Q: What does DFT-PBEsol give for the (101) TB in β-Ga₂O₃ (remark: not checked against measurements)?
A: The separation work is 2.60 J m-2.

Task: estimate the r²SCAN+rVV10 result for a Si atom (bonded to 3 O and C) of gaseous trimethoxy(phenyl)silane (SiPh(OMe)3) (isolated molecule).
Answer: length of the shortest silicon–oxygen bond 1.63 Å, d_max(Si–O) 1.64 Å and Si-C bond distance 1.85 Å